First-principles data

At the spin-polarised G0W0@r2SCAN (with r2SCAN+U's spin-orbit coupling added) level, BaMgFe₄O₈ (P-31m) (start: r²SCAN) shows a spin–orbit-corrected G₀W₀(r²SCAN) bandgap of 4.17 eV, a conduction band edge spin splitting (r2SCAN+G0W0 with SOC) of 0.00 eV and a position of the lowest empty d state relative to the CBM from r²SCAN-based G₀W₀ with spin-orbit coupling of 0.00 eV.

According to spin-polarised G0W0@r2SCAN (with r2SCAN+U's spin-orbit coupling added), Mn₃Fe₄F₁₈ (I-43m) (start: r²SCAN) has a spin–orbit-corrected G₀W₀(r²SCAN) bandgap of 4.33 eV, a conduction band edge spin splitting (r2SCAN+G0W0 with SOC) of 2.91 eV and a position of the lowest empty d state relative to the CBM from r²SCAN-based G₀W₀ with spin-orbit coupling of 0.00 eV.

According to spin-polarised G0W0@r2SCAN (with PBEsol+U's spin-orbit coupling added), rhombohedral perovskite LaCuO₃ (start: r²SCAN) has a spin–orbit-corrected G₀W₀(r²SCAN) bandgap of 1.15 eV, a conduction band edge spin splitting (r2SCAN+G0W0 with SOC) of 0.00 eV and a position of the lowest empty d state relative to the CBM from r²SCAN-based G₀W₀ with spin-orbit coupling of 0.00 eV.